{"compound": "C3≡Si• dangling bond near the Al2O3/4H-SiC(0001) interface", "system": "0.8 Å into the 4H-SiC from interface 1, the Si face, (0001), of 4H-SiC against Al2O3, total charge 0, reaction: Si• + NH3 → Si-NH2 + H", "method": "HISS", "remark": "one path at one site in one model; an end point may not be fully relaxed; the path dips below its start; not checked against measurements", "energy of the initial state with respect to the neutral dangling bond plus free NH3 [eV]": 0.20}